Calculations on CaTeO4 (P21/c) with r2SCAN yield a B0 of 114 GPa.
Calculations on monoclinic SnNbF₇ (#11) with HSE06 yield a calculated bandgap energy of 4.42 eV.